{"compound": "LiCu3S2", "space_group": "Ibam, No. 72", "method": "r2SCAN", "formation energy [eV per atom]": -0.49}
{"compound": "Ca4AgCd3", "space_group": "R-3m", "method": "r2SCAN", "states at the Fermi level [per eV per atom]": 0.49}
{"compound": "BaNiScS3", "space_group": "P-1, No. 2", "method": "r2SCAN", "elastic constant (C44) [GPa]": 34.1, "elastic constant (C55) [GPa]": 34.2, "elastic constant (C66) [GPa]": 48.5, "elastic constant (C14) [GPa]": 1.4, "elastic constant (C15) [GPa]": 1.3, "elastic constant (C16) [GPa]": -1.0}
{"compound": "TaNbVRu", "space_group": "F-43m, No. 216", "method": "r2SCAN", "formation energy [eV per atom]": -0.28}
{"compound": "LaPtZn2Ga", "space_group": "Imm2, No. 44", "method": "r2SCAN", "shear modulus [GPa]": 22.4, "Young's modulus [GPa]": 62.4, "Poisson ratio": 0.39, "density [g/cm³]": 9.07, "hydrostatic bulk modulus [GPa]": 93.6, "universal anisotropy index": 2.1}
{"compound": "C5H16Cl2O9P2Zn", "space_group": "P-1, No. 2", "method": "r2SCAN+rVV10", "nearest neighbours (H–O) [Å]": 0.97, "nearest neighbours (H–C) [Å]": 1.09, "nearest neighbours (C–O) [Å]": 1.45, "nearest neighbours (P–O) [Å]": 1.49, "nearest neighbours (C–Cl) [Å]": 1.79, "nearest neighbours (Zn–O) [Å]": 2.05}
{"compound": "MgIrIn", "space_group": "Pmmm", "method": "r2SCAN", "width of hyperbolic range [eV]": 0.00, "mean interband ε2 from 800 to 2500 nm": 1.9}
{"compound": "Ba3Sr3Sb2P4", "space_group": "P-62m, No. 189", "method": "r2SCAN+rVV10", "quadrupole coupling size (Sr) [MHz]": 15.4, "highest NQR line (Sr) [MHz]": 2.56, "field gradient Vzz (Sb) [×10²¹ V/m²]": 43.6, "field gradient's asymmetry (Sb)": 0.00, "quadrupole coupling size (Sb) [MHz]": 573, "highest NQR line (Sb) [MHz]": 172}